Simulation summary

crystal, case, method, remark, result
the aqueous oxidation of the Ge-Ge bond of GeH3-GeH3 (a cluster model of germanium) by peracetic acid, "3 further explicit waters, etchant at 1 mol/L, one-step oxidation", ωB97M-V/C-PCM//B3LYP-D4, "this method missed its lab check; the change with temperature is unreliable; B3LYP-D4 and ωB97M-V disagree, so the saddle may be misplaced; probably too high, as this functional overestimates saddles with a long O-O bond; ωB97M-V's barriers for Ge and SiGe are far above those from measured etch rates", log10 of the Eyring rate constant per bond (s⁻¹) at 80 °C and 1 M etchant -12.5
MoO2Cl(OH) → MoOCl(OH) + O (gas phase), -, PBE0-D3(BJ)//ωB97X-D3(BJ), not checked against measurements, bond dissociation energy at 0 K 6.08 eV